First-principles data

r²SCAN+rVV10 predicts that Tm$_{2}$Te$_{5}$ (Cmcm) has an interband ε2 (0.5 eV) of 22, an interband ε2 (0.75 eV) of 17, an interband ε2 (1 eV) of 7.1, an interband ε2 (1.25 eV) of 5.1, an interband ε2 (1.5 eV) of 4.1 and an interband ε2 (2 eV) of 2.8. DFT-r2SCAN predicts that CoY$_{2}$Si$_{3}$ (P6/mmm) has an interband ε2 (3 eV) of 14 and an interband ε2 (5 eV) of 11. DFT-r2SCAN gives Sr2CuAuAl4 (Amm2) an interband ε2 (0.5 eV) of 47, an interband ε2 (0.75 eV) of 36, an interband ε2 (1 eV) of 22, an interband ε2 (1.25 eV) of 18, an interband ε2 (1.5 eV) of 16 and an interband ε2 (2 eV) of 16. DFT-r2SCAN predicts that YAg6Si2 (P4/mmm) has an interband ε2 (0.5 eV) of 85, an interband ε2 (0.75 eV) of 51, an interband ε2 (1 eV) of 33, an interband ε2 (1.25 eV) of 21, an interband ε2 (1.5 eV) of 18 and an interband ε2 (2 eV) of 10.